DFT results

r²SCAN+rVV10 gives triclinic C₉H₆EuN₃O₇ (P1̄, #2) a second-order elastic constant C44 of 21.1 GPa, a second-order elastic constant C55 of 8.4 GPa, a second-order elastic constant C66 of 18.3 GPa, a second-order elastic constant C14 of -6.8 GPa, a second-order elastic constant C15 of 2.0 GPa and a second-order elastic constant C16 of -13.2 GPa.
r²SCAN predicts that Y3Rh2Zn9 (Immm) has a second-order elastic constant C44 of 26.1 GPa, a second-order elastic constant C55 of 54.3 GPa and a second-order elastic constant C66 of 53.5 GPa.
r²SCAN gives orthorhombic Ag2 Ga8 Zn3 (Cmmm, #65) a spectral width of the hyperbolic regime of 0.00 eV and an average interband ε₂ between 800 and 2500 nm of 74.
r²SCAN predicts that rhombohedral Au2 Sb1 Sn1 (R3̄m, #166) has a NN Au–Sb separation of 2.85 Å and a NN Au–Sn separation of 2.85 Å.
r²SCAN shifted to the HSE06 gap gives LiAgInF6 (P42nm) a calculated offset of the absorption onset above the band gap of 0.04 eV, a direct absorption edge (α = 10 μm⁻¹) of 3.22 eV, a direct contribution to the absorption coefficient at 589 nm of 0.00 per μm and an ideal solar cell efficiency for a 0.5 μm thick absorber with direct absorption only of 3.5 %.
r²SCAN gives hexagonal Ge2 Pt2 Zn3 (P6₃/mmc, #194) a plasma frequency of 5.49 eV, a r.m.s. Fermi speed of 8.85 ×10⁵ m/s, a resistivity–mean free path product (ρλ) of 14.7 ×10⁻¹⁶ Ω m², a smallest principal plasma frequency of 3.91 eV, a highest plasma frequency ω_p in any direction of 6.13 eV and an electrical resistivity times electron mean free path (ρ·λ) for transport along the best axis of 12.0 ×10⁻¹⁶ Ω m².
r²SCAN gives orthorhombic Hf5 In6 Zr1 (Cmmm, #65) a V/N of 21 Å³ per atom.
r²SCAN+SOC gives Sr2Cu3O4I2 (I4/mmm) a magnetization due to electron spin of 0.05 T.
r²SCAN predicts that rhombohedral As2 Hf1 La1 (R3̄m, #166) has an electronic density of states N(E_F) with SO coupling of 0.40 per eV per atom.
r²SCAN gives monoclinic C1 Se3 V3 (P2₁/m, #11) an enthalpy of formation of -0.8 eV per atom.
r²SCAN predicts that Ru2Ir3 (C2/c) has a ρλ product along the least favorable axis of 6.07 ×10⁻¹⁶ Ω m².
r²SCAN gives orthorhombic Cu1 Ge1 Pt2 (Fmmm, #69) a PDOS(E_F) of platinum 5d orbitals per eV per atom of Pt of 0.22, a PDOS(E_F) of copper 3d orbitals per eV per atom of Cu of 0.12, a PDOS(E_F) of germanium 4s orbitals per eV per atom of Ge of 0.056 and a PDOS(E_F) of germanium 4p orbitals per eV per atom of Ge of 0.27.